Compound  Symmetry  Functional  Result
cubic K3TeO4Cl  P-43m  DFT-PBEsol  Hill shear modulus 11.93 GPa; Hill Young's modulus EH 30.67 GPa; C11 44.86 GPa; C12 13.27 GPa; C44 9.88 GPa
tetragonal ZrNbMn2  P4/mmm  PET-OMat-S (machine-learned potential)  Hill shear modulus 61.66 GPa; Hill Young's modulus EH 164.5 GPa; C11 313.7 GPa; C12 92.46 GPa; C13 92.53 GPa; C33 305.8 GPa
cubic ordered CsSr0.5Ca0.5Cl3  Fm-3m  DFT-PBEsol  Hill shear modulus 12.05 GPa; Hill Young's modulus EH 31.15 GPa; C11 58.42 GPa; C12 8.36 GPa; C44 7.03 GPa
rhombohedral ordered Cd0.4Hg0.4Zn0.2S  R3m  PET-OMat-S (machine-learned potential)  Hill shear modulus 18.33 GPa; Hill Young's modulus EH 49.35 GPa; C11 80.99 GPa; C12 39.42 GPa; C13 36.85 GPa; C33 93.51 GPa
orthorhombic ordered Sr0.5Ca0.5Mg2SiSn  Amm2  PET-MAD-S 1.6 (machine-learned potential)  Hill shear modulus 29.96 GPa; Hill Young's modulus EH 74.24 GPa; VRH Poisson's ratio 0.239; longitudinal sound velocity vl (polycrystalline) 4.984 km/s; vt (polycrystal) 2.919 km/s; Debye temperature (elastic) 331.8 K
trigonal ordered CGe0.5Si4.5  P3m1  PET-MAD-S 1.6 (machine-learned potential)  Hill shear modulus 64.47 GPa; Hill Young's modulus EH 159.9 GPa; C11 175.1 GPa; C12 53.82 GPa; C13 52.92 GPa; C33 268.2 GPa
CaScLi2Ga2  P-3m1  MACE-MPA-0 (machine-learned potential)  Hill shear modulus 21.32 GPa; Hill Young's modulus EH 53.36 GPa; C11 78.44 GPa; C12 25.53 GPa; C13 16.64 GPa; C33 54.49 GPa
tetragonal TiV2Mn3  P4/mmm  PET-OMat-S (machine-learned potential)  Hill shear modulus 91.46 GPa; Hill Young's modulus EH 238.0 GPa; C11 388.3 GPa; C12 107.2 GPa; C13 105.5 GPa; C33 382.1 GPa